First-principles data

At the DFT-LDA level, Co4NiPd3Si4 in I-42m shows a calculated electronic band gap of 0.00 eV. At the HSE06 hybrid DFT level, Sr2ZnHg3Al4 in #38 shows a calculated electronic band gap of 0.00 eV. At the M06-SX level, Mg2Zn3SSe4 in #160 shows a calculated electronic band gap of 2.83 eV. According to HSE06+D3(BJ), HfTiSnS6 in R3 has a calculated electronic band gap of 0.99 eV. At the HSE06 hybrid DFT level, NaCuMgSnSe4 in I-4 shows a calculated electronic band gap of 1.57 eV. At the HSE06 hybrid DFT level, RbBeSb in #187 shows a calculated electronic band gap of 1.32 eV. According to MGGAC, 8H-carborundum (under an applied pressure of 7.5 GPa) has a calculated electronic band gap of 2.51 eV. When SiC (8H, P63mc) at ambient pressure is measured, the band gap is 2.86 eV (indirect, exciton gap). According to DFT-LDA, calcium chloride iodide in #12 has a calculated electronic band gap of 3.78 eV.